DFT results

CrIr6W (P4/mmm) by MACE-MPA-0 (machine-learned potential) -> B_0 353 GPa
AlHf2O (P63/mmc) by WC -> B_0 159 GPa
GeHf3SiTa (Ama2) by PET-OMat-S (machine-learned potential) -> B_0 148 GPa
Ru4V5W (P4/mmm) by MACE-MPA-0 (machine-learned potential) -> B_0 239 GPa
As2Cu2GeHf2Si (P-4m2) by DFT-r2SCAN -> B_0 132 GPa
H12MgO9Te (R3) by MACE-MPA-0 (machine-learned potential) -> B_0 28 GPa
Ru5InAl4 (P4/mmm) by PET-OMAD-S (machine-learned potential) -> B_0 198 GPa
S6Sn2Zr (R-3) by rVV10 -> B_0 35 GPa